First-principles data

Formula, Space group, System, Theory, Remark, Result
ordered Mg0.75Cd0.25Te, P-43m, "niobium substitutional on cadmium, alloy with ordered site occupancies", DD-RSH-CAM, -, full width at half maximum of the emission band at 300 K for hole capture at charge 0 0.31 eV
MgZn7Se8, F-43m, "interstitial Ru, an ordered alloy", DD-RSH-CAM, a lower state may be missing; this method missed its lab check on levels, 300 K emission peak width (FWHM) for capture of a CBM electron by the +2 charge state 0.40 eV
YAl3N4, Cm, "silver substitutional on aluminum, ordered-alloy cell, site 2a, N coordination number 4, mean interatomic distance to these N atoms 1.96 Å", DD-RSH-CAM, -, 300 K emission peak width (FWHM) for capture of a CBM electron by the -1 charge state 0.50 eV
ordered Sc0.125Al0.875N, Cm, "niobium substitutional on aluminum, ordered-alloy cell, site 2a, N coordination number 4, mean interatomic distance to these N atoms 1.91 Å", DD-RSH-CAM, -, full width at half maximum of the emission band at 300 K for hole capture at charge +1 0.66 eV